Compound  System  Method  Longest S-H bond length in the molecule [Å]  Guest-induced pore widening (mean lateral shift of the nearest atoms away from the guest) [Å]  Maximum displacement of the membrane atoms [Å]  Membrane deformation energy [eV]  Total magnetization [μB]
free-standing graphene sheet with a six-atom vacancy (one ring), O substituted at its 6 edge sites and one H<sub>2</sub>S molecule on top  at the transition state for passing through  r²SCAN+rVV10  1.320  0.05  0.08  0.11  0.00